Simulation summary

CrTl2AgCl6 [C2/m, #12] | HLE17 | maximum site-projected spin moment 3.224 Bohr magnetons
Cr3Mo5N8 [Pmm2, #25], neutral Mo-site vacancy (V_Mo) (site 3 of 4), 32-atom simulation cell | HSE06 hybrid DFT | near-Fermi-level density of states (DOS, window half-width ≈ 0.4 eV) 0.316 states/eV per atom